Computed values

compound	symmetry	system	method	remark	substitution energy [eV]
4Hb-TaS2	-	tin dopant on a tantalum site (site 2 of 2), sublattice concentration 1/12	PET-OMat-S (machine-learned potential)	doubtful: it includes the strain energy of another functional's geometry	3.89
La3PdCu3	C2	lutetium dopant on a lanthanum site (12-fold site), sublattice concentration 1/15	DFT-PBEsol	-	0.12
BeH2O2	P212121	B substituting for Be, 1 in 8	DFT-r2SCAN	-	4.55
CV2	P-3m1	Se substituting for C, 1 in 9	DFT-HSE06	-	4.10
L12 Ni3Ge	Pm-3m	Mo substituting for Ge, 1 in 8	SevenNet-0 (machine-learned potential)	-	0.70
La3YPt8	Cm	barium dopant on a lanthanum site (next to 4 La and 12 Pt), sublattice concentration 1/9	DFT-HSE06	doubtful: it includes the strain energy of another functional's geometry	1.07
Ta2Mo	C2/m	iron dopant on a molybdenum site, sublattice concentration 1/12	vdW-DF-cx	doubtful: it includes the strain energy of another functional's geometry	0.28
Ga7BAs4Sb4	Amm2	Zn substituting for Ga (site 3 of 5), 1 in 14	DFT-HSE06	doubtful: it includes the strain energy of another functional's geometry	0.59
α-Sn	Fd-3m	Y substituting for Sn, 1 in 32	DFT-HSE06	doubtful	0.92
Sc2RuZn2	I4/mmm	Mg substituting for Zn, 1 in 10	DFT-r2SCAN	-	0.27
Cu3AsS4	P-43m	silicon dopant on a copper site, sublattice concentration 1/12	DFT-HSE06	doubtful: it includes the strain energy of another functional's geometry	-0.06
MoCr4Pt	F-43m	iron dopant on a chromium site, sublattice concentration 1/16	MACE-MPA-0 (machine-learned potential)	-	0.21
Hf2Pt	Fd-3m	Zr substituting for Hf (14-fold site), 1 in 16	BLYP	doubtful: it includes the strain energy of another functional's geometry	0.03
Cu2CdSiS3Te	Cm	phosphorus dopant on a sulfur site (site 1 of 2), sublattice concentration 1/12	r²SCAN+D4	-	1.40
L12 TiPt3	Pm-3m	Ir substituting for Pt, 1 in 24	DFT-PBEsol	-	0.06
IrPd3Al4	R3	platinum dopant on an iridium site, sublattice concentration 1/4	DFT-PBEsol	-	-0.64